formula, space group, functional, volume [Å³ per atom]
PtCu, Pm-3m, r2SCAN meta-GGA, 13.4